[binary-encounter-Bethe (BEB) theory on Hartree-Fock orbitals with an ωB97M-V threshold] gaseous HfCl2(NMe2)2, name: dichlorobis(dimethylamido)hafnium (remark: not checked against measurements; Hartree-Fock's electronic state may differ from DFT's): 70 eV total electron ionisation (EI) cross-section = 24.7 Å², 100 eV total electron ionisation (EI) cross-section = 24.1 Å², 200 eV total electron ionisation (EI) cross-section = 19.2 Å², 500 eV total electron ionisation (EI) cross-section = 11.3 Å², 1000 eV total electron ionisation (EI) cross-section = 6.82 Å²
[binary-encounter-Bethe (BEB) theory on Hartree-Fock orbitals with an ωB97M-V threshold] gaseous SbCl2, name: antimony dichloride (remark: not checked against measurements): 70 eV total electron ionisation (EI) cross-section = 10.5 Å², 100 eV total electron ionisation (EI) cross-section = 9.90 Å², 200 eV total electron ionisation (EI) cross-section = 7.43 Å², 500 eV total electron ionisation (EI) cross-section = 4.16 Å², 1000 eV total electron ionisation (EI) cross-section = 2.47 Å²